DFT results

Ir(C2H4)Cp adsorbed on Ir(100) by optB88-vdW//rev-vdW-DF2 (remark: the same calculation in rev-vdW-DF2 missed its lab check; an adsorbate's ring lies on the surface, and has nearly left its metal) => formation energy relative to Ir(s), CH4(g) and H2(g) 4.92 eV
S vacancy near the interface of amorphous Al2O3 on single-layer MoS2, 1.5 Å into the monolayer MoS2 from interface 1, at a site bonded to 3 Mo, Fermi level at the VBM of monolayer MoS2, against orthorhombic S8 by HSE06+D3(BJ) (remark: one site in one model; not checked against measurements) => ΔEf, charge state +1 3.42 eV, ΔEf, charge state 0 3.53 eV, ΔEf, charge state -2 6.99 eV
AlClI3 surface species on a Ni2Al3(10-11) slab with aluminum termination by r²SCAN+rVV10//rev-vdW-DF2 (remark: the same calculation in rev-vdW-DF2 missed its lab check; an adsorbate has partly split; some starts fell apart, so it may be short-lived) => E_f (vs. Al(s), HCl(g), HI(g), H2(g)) -7.40 eV
CHOH adsorbed on Mo(110) precovered with 2.9 (CH3)3CN per nm², 1.75 nm² cell by rev-vdW-DF2 (remark: this method missed its lab check on clean surfaces) => formation energy relative to CH4(g), H2O(g) and H2(g) 1.18 eV
Ru(dmbd) adsorbed on Al/Ru-terminated RuAl(110), dmbd: 2,3-dimethylbutadiene by RPBE//rev-vdW-DF2 (remark: the same calculation in rev-vdW-DF2 missed its lab check) => formation energy relative to Ru(s), CH4(g) and H2(g) 6.56 eV
In_P near the Al2O3/InP(001) interface with In termination of the InP, 1.1 Å into the InP from interface 2, the lower cation-terminated (001) face of InP against Al2O3, at a site bonded to 4 In, Fermi level at the VBM of InP, against tetragonal In and black P by HSE06 (remark: one site in one model; a hybrid's energy for a metal is a doubtful reference; not checked against measurements) => ΔEf, charge state -1 3.00 eV
CH2CNHCH/Ni(111) adsorption system by RPBE//rev-vdW-DF2 (remark: the same calculation in rev-vdW-DF2 missed its lab check) => formation energy relative to CH4(g), NH3(g) and H2(g) 5.31 eV
an As vacancy near the interface of Al2O3 on In-terminated InAs(001), 5.1 Å into the InAs from interface 1, the upper cation-terminated (001) face of InAs against Al2O3, at a site bonded to 4 In, Fermi level at the VBM of InAs, against grey As by HSE06 (remark: one site in one model; not checked against measurements) => ΔEf, charge state +1 2.24 eV, ΔEf, charge state 0 2.99 eV, ΔEf, charge state -1 3.54 eV, ΔEf, charge state -2 4.65 eV
interstitial Si near the interface of HfO2/SiO2 on Si(001), 1.7 Å into the amorphous SiO2 from interface 2, the first interface of SiO2 with HfO2, bonded to 2 O at charge +2, bonded to 3 O + 1 Si at charge 0, Fermi level at the VBM of Si, against Si by HISS (remark: one site in one model; includes a wider rearrangement of the stack; not converged with the cell's size; not checked against measurements) => ΔEf, charge state +2 -0.42 eV, ΔEf, charge state +1 0.94 eV
interstitial hydrogen close to the interface of SiO2 with the (001) face of silicon (model 2), 1.2 Å into the Si from interface 1, bonded to 2 Si at charge +1, bonded to 1 O at charge -1, Fermi level at the VBM of Si, against H2 molecules by HISS (remark: one site in one model; not checked against measurements) => ΔEf, charge state +1 0.07 eV, ΔEf, charge state 0 0.75 eV
SiH2Cl on Ni/Si-terminated NiSi(111) with 6.9 preadsorbed Cl atoms/nm², surface cell area 1.16 nm² by optB88-vdW//rev-vdW-DF2 (remark: the same calculation in rev-vdW-DF2 missed its lab check on clean surfaces) => formation energy relative to SiH4(g), HCl(g) and H2(g) -1.13 eV, adsorption energy penalty vs. the clean surface (positive = weaker binding) 0.70 eV
CHCHCHCHCCHCH/Rh(100) adsorption system by optB88-vdW//rev-vdW-DF2 (remark: the same calculation in rev-vdW-DF2 missed its lab check) => ΔE_form (ref. CH4(g) and H2(g)) 5.50 eV
V_Al defect in the interface region of Al2O3 on Al0.25Ga0.75N(0001), 3.4 Å into the Al0.25Ga0.75N from interface 1, the Ga face, (0001), of Al0.25Ga0.75N against Al2O3, at a site bonded to 4 N, Fermi level at the VBM of Al0.25Ga0.75N, against fcc Al by r²SCAN (remark: one site in one model; not checked against measurements) => ΔEf, charge state 0 9.25 eV, ΔEf, charge state -1 10.16 eV, ΔEf, charge state -2 11.55 eV, ΔEf, charge state -3 13.54 eV
N(CH3)2 adsorbed on Si-terminated Mo3Si(110) precovered with 11.8 Si per nm², 1.35 nm² cell by rev-vdW-DF2 (remark: this method missed its lab check on clean surfaces; the surface itself rearranges) => formation energy relative to CH4(g), NH3(g) and H2(g) 0.81 eV, adsorption energy penalty vs. the clean surface (positive = weaker binding) -0.16 eV
V_N defect in the interface region of Si3N4 on GaN(1-100), within amorphous Si3N4 at 2.5 Å from interface 2, bonded neighbors of site: 3 Si, EF − EV(GaN) = 0, vs. molecular N2 by r²SCAN (remark: one site in one model; not converged with the cell's size; not checked against measurements) => ΔEf, charge state +3 -1.16 eV
atomic Si adsorbed on Ni-terminated δ-Ni2Si(100) (axes b < a < c) precovered with 15.3 Si per nm², 1.05 nm² cell by RPBE//rev-vdW-DF2 (remark: the same calculation in rev-vdW-DF2 missed its lab check on clean surfaces) => ΔE_form (ref. SiH4(g) and H2(g)) 0.35 eV
interstitial H atom near the interface of HfO2 with GaAs(110), 0.0 Å into the GaAs from interface 2, the lower (110) face of GaAs against HfO2, bonded to 1 H at charge +1, bonded to 1 Hf at charge -1, Fermi level at the VBM of GaAs, against H2 molecules by HSE06 (remark: one site in one model; the defect moves or rebonds away from this site; not checked against measurements) => ΔEf, charge state +1 -0.14 eV, ΔEf, charge state 0 1.12 eV
chlorine interstitial defect in a-Ga-Zn-O, Ga/Zn = 1/2, at a site hosting a chloride anion at q = -1, Cl coordinated to two Zn (2.31 Å, 2.33 Å), EF = EC, ½Cl2 reference by DD-PBE0 (remark: a learned potential made the glass; not checked against measurements; one site in one model; includes a lasting rearrangement of the glass) => ΔEf (charge -1) -2.67 eV
Hf(NH3)Cl3(ads) on HfN(100) with Hf/N termination by r²SCAN+rVV10//rev-vdW-DF2 (remark: the same calculation in rev-vdW-DF2 missed its lab check) => E_f (vs. Hf(s), HCl(g), NH3(g), H2(g)) -8.64 eV
Cu(P(CH3)3)Cp adsorbed on Al-terminated θ-CuAl2(001) precovered with 15.9 Al per nm², surface cell area 1.83 nm² by r²SCAN+rVV10//rev-vdW-DF2 (remark: the same calculation in rev-vdW-DF2 missed its lab check on clean surfaces) => formation energy (against Cu(P(CH3)3)Cp(g)) -2.08 eV, adsorption energy penalty vs. the clean surface (positive = weaker binding) -0.30 eV
V_O in a-In-Y-O (In:Y = 5:1), 5-site average, 3 In around the O site, Fermi level at the CBM, chemical potential from ½O2 by HSE06 (remark: a learned potential made the glass; not checked against measurements; some of its traps are shallow in r2SCAN, and may ionise in a larger cell; at some sites another trap is over 1 eV lower) => ΔEf (charge 0) 3.93 eV
O vacancy near the interface of Hf0.5Zr0.5O2 on SiO2 on Si(001), 4.6 Å into the amorphous Hf0.5Zr0.5O2 from interface 2, the first interface of SiO2 with Hf0.5Zr0.5O2, at a site bonded to 2 Hf + 1 Zr, Fermi level at the VBM of Si, against O2 molecules by HSE06 (remark: one site in one model; not converged with the cell's size; a lower structure may be missing; not checked against measurements) => ΔEf, charge state +2 3.39 eV
interstitial O in amorphous In-Ga-Zn oxide (In:Ga:Zn = 4:1:1), at a site where it rests at charge 0 as a peroxide ion, with O bonded to Ga at 2.00 Å, In at 2.26 Å, Zn at 2.30 Å, and O bonded to Zn at 1.99 Å, Ga at 2.03 Å, In at 2.28 Å, Fermi level at the conduction band minimum, against ½O2 by DD-PBE0 (remark: a learned potential made the glass; not checked against measurements, and a related check on crystals missed; a single hole may be bound too weakly; one site in one model; includes a lasting rearrangement of the glass) => ΔEf (charge -1) -0.27 eV
atomic hydrogen on the aluminum/scandium-terminated Al3Sc(111) surface precovered with iodine at 5.2 atoms/nm², surface cell area 1.16 nm² by optB88-vdW//rev-vdW-DF2 (remark: the same calculation in rev-vdW-DF2 missed its lab check on clean surfaces) => reaction energy of formation from gaseous H2 -0.32 eV, adsorption energy penalty vs. the clean surface (positive = weaker binding) 0.11 eV
interstitial H near the orthorhombic HfO2(100)/amorphous Al2O3 interface, 6.3 Å into the orthorhombic HfO2 from interface 2, bonded to 1 O at charge +1, bonded to 2 Hf at charge -1, Fermi level at the VBM of orthorhombic HfO2, against H2 molecules by HISS (remark: one site in one model; its depth differs with its charge; not checked against measurements) => ΔEf, charge state +1 -3.44 eV
an O vacancy holding one H in amorphous Sn-Zn oxide (Sn:Zn = 2:1), mean over sites, Fermi level at the conduction band minimum, against ½O2 and ½H2 by HISS (remark: a learned potential made the glass; not checked against measurements; some of its traps are shallow in r2SCAN, and may ionise in a larger cell; at some sites another trap is over 1 eV lower) => ΔEf (charge -1) 4.20 eV
Si-terminated HfSi(210) (lattice constants b < c < a) with adsorbed CHCHC(C)CHCH by optB88-vdW//rev-vdW-DF2 (remark: the same calculation in rev-vdW-DF2 missed its lab check) => ΔE_form (ref. CH4(g) and H2(g)) 7.03 eV
CCH(O)CHCHCH ring adsorbed on Cu(111) by optB88-vdW//rev-vdW-DF2 (remark: the same calculation in rev-vdW-DF2 missed its lab check) => formation energy relative to H2O(g), CH4(g) and H2(g) 7.33 eV
CH2CN on η2-CuAl(001) with mixed Al/Cu termination (cell axes ordered b < c < a) by rev-vdW-DF2 (remark: this method missed its lab check) => formation energy relative to CH4(g), NH3(g) and H2(g) 2.09 eV
cyclo[C(CH3)(SiH2)CHCHCHCH] on Si-terminated ZrSi2(021) (c < a < b) by r²SCAN+rVV10//rev-vdW-DF2 (remark: the same calculation in rev-vdW-DF2 missed its lab check) => formation energy relative to CH4(g), SiH4(g) and H2(g) 5.64 eV
CH3C(C)CH2 adsorbed on Al-terminated D023-ZrAl3(110) by r²SCAN+rVV10//rev-vdW-DF2 (remark: the same calculation in rev-vdW-DF2 missed its lab check) => ΔE_form (ref. CH4(g) and H2(g)) 4.32 eV
HCO adsorbed on Ru(0001) precovered with 2.9 tmm per nm², 1.02 nm² cell, tmm: trimethylenemethane by r²SCAN+rVV10//rev-vdW-DF2 (remark: the same calculation in rev-vdW-DF2 missed its lab check on clean surfaces; an adsorbed state may be short-lived) => formation energy relative to CH4(g), H2O(g) and H2(g) 1.52 eV, adsorption energy penalty vs. the clean surface (positive = weaker binding) 0.29 eV